Calculated properties

Ca-Rh-Bi compound CaRhBi2 (P4/nmm), (100) face, slab thickness = 6.8 Å / MACE-MPA-0 (machine-learned potential) / E_surf: 0.50 J/m^2
K2MgCoH6 (P-3m1), (11-20) surface, 11.5 Å film / r²SCAN+rVV10 / E_surf: 0.35 J/m^2
CsFeGaF6 (P312), (11-20) surface, 5.4 Å film / r²SCAN+rVV10 (remark: doubtful: it includes the strain energy of another functional's geometry) / E_surf: 0.43 J/m^2
V-Au compound V6Au (R-3), (10-10) face, slab thickness = 16.1 Å / DFT (PBEsol) / E_surf: 2.56 J/m^2